Computed values

Q: What does DFT (r2SCAN) give for the metal with the most spin at an O vacancy (charge +1) in amorphous InGaZnO4 of low density (5.53 g/cm³) (remark: not checked against measurements; a learned potential made the glass; this method's Ga and In couplings were 30 to 70% too small in two measured radicals; the isotropic part lacks core polarization; such forms are almost never the stable ones; some sites may ionize in a larger cell)?
A: The isotropic ⁶⁹Ga hyperfine coupling (mean over 15 sites where that is Ga) is 1480 MHz, the isotropic ⁶⁹Ga hyperfine coupling (lowest of 15 sites where that is Ga) is 814 MHz, the isotropic ⁶⁹Ga hyperfine coupling (highest of 15 sites where that is Ga) is 2850 MHz and the scatter (1σ) of the isotropic ⁶⁹Ga hyperfine coupling (over 15 sites where that is Ga) is 545 MHz.

Task: estimate the HSE06 on r²SCAN geometries result for a Ga atom (neighbours O at 1.85, 1.87 and 1.88 Å; nearest metal In at 3.25 Å; 1.88 Å from the defect) with the most spin in its sphere at an O vacancy (charge +1; the missing O was bonded to 2 In and 1 Ga; nearest metals Ga at 1.9 Å, In at 2.2 Å, In at 2.6 Å, In at 3.5 Å and In at 3.7 Å) in amorphous mixed oxide of indium, gallium and zinc in the atomic proportions 3:1:1 (remark: not checked against measurements; a learned potential made the glass; it may ionize in a larger cell; this method's Ga and In couplings were 30 to 70% too small in two measured radicals; the isotropic part lacks core polarization; this form is never the stable one in HSE06).
Answer: ⁶⁹Ga isotropic hyperfine coupling constant 2451 MHz, principal ⁶⁹Ga hyperfine coupling constant of smallest magnitude 2398 MHz, ⁶⁹Ga HFC tensor principal value of intermediate magnitude 2399 MHz and largest-magnitude principal component of the gallium-69 hyperfine interaction 2555 MHz

Q: What does DFT (r2SCAN) give for a Ga atom (neighbours O at 1.79, 1.81 and 1.82 Å; nearest metal In at 2.85 Å; 1.85 Å from the defect) with the most spin in its sphere at an O vacancy (charge +1; the missing O was bonded to 1 In and 2 Ga; nearest metals Ga at 1.8 Å, In at 2.3 Å, Ga at 3.0 Å, Zn at 3.1 Å and Ga at 3.4 Å) in amorphous mixed oxide of indium, gallium and zinc in the atomic proportions 1:1:2 (remark: not checked against measurements; a learned potential made the glass; it may ionize in a larger cell; this method's Ga and In couplings were 30 to 70% too small in two measured radicals; the isotropic part lacks core polarization; this form is never the stable one in HSE06)?
A: The ⁶⁹Ga isotropic hyperfine coupling constant is 1072 MHz, the principal ⁶⁹Ga hyperfine coupling constant of smallest magnitude is 1024 MHz, the ⁶⁹Ga HFC tensor principal value of intermediate magnitude is 1026 MHz and the largest-magnitude principal component of the gallium-69 hyperfine interaction is 1167 MHz.

Q: What does HSE06 on r²SCAN geometries give for a Ga atom (neighbours O at 1.81, 1.86, 1.88 and 1.93 Å; nearest metal Zn at 2.93 Å; 4.47 Å from the defect) at an O vacancy (charge +1; the missing O was bonded to 3 Ga; nearest metals Ga at 1.9 Å, Ga at 2.1 Å, Ga at 2.2 Å, Zn at 2.9 Å and Ga at 3.0 Å) in amorphous Ga-Zn-O with Ga:Zn = 5:1 (remark: not checked against measurements; a learned potential made the glass; it may ionize in a larger cell; this method's Ga and In couplings were 30 to 70% too small in two measured radicals; the isotropic part lacks core polarization; this form is never the stable one in HSE06)?
A: The ⁶⁹Ga isotropic hyperfine coupling constant is 146 MHz, the principal ⁶⁹Ga hyperfine coupling constant of smallest magnitude is 142 MHz, the ⁶⁹Ga HFC tensor principal value of intermediate magnitude is 142 MHz and the largest-magnitude principal component of the gallium-69 hyperfine interaction is 153 MHz.